First-principles data

crystal & method & remark & result \\
\hline
glassy Ta0.54Al0.33Hf0.13O2.105 & r²SCAN with HSE06's shift & a learned potential made the glass & calculated Tauc gap 4.85 eV; n at 633 nm 1.990 \\
glassy La0.42Al0.3Sc0.28O1.5 & r2SCAN meta-GGA & a learned potential made the glass & static relative permittivity 20.4 \\